formula, case, theory, remark, result
"O–V pair (neutral atoms, isolated)", "lowest electronic state found, interaction energy divided by the bare nuclear Coulomb repulsion", scalar-relativistic r2SCAN, not checked against measurements, screening function Φ(R = 0.4 Å) 0.121; screening function Φ(R = 0.45 Å) 0.0995; screening function Φ(R = 0.5 Å) 0.0805; screening function Φ(R = 0.6 Å) 0.0507
"amorphous multicomponent oxide with In, Ga and Zn cations in a mole ratio of 1:1:2", "O atom (bonded to 1 In and 3 Zn; 3.09 Å from the defect) at interstitial H (charge +1; as a hydroxyl; nearest metals Ga at 2.3 Å, Zn at 2.4 Å, Ga at 2.7 Å, Zn at 2.9 Å and Ga at 3.6 Å)", r2SCAN meta-GGA, such values missed their lab check; a learned potential made the glass, oxygen-17 quadrupolar coupling C_Q 0.73 MHz; electric field gradient asymmetry parameter 0.85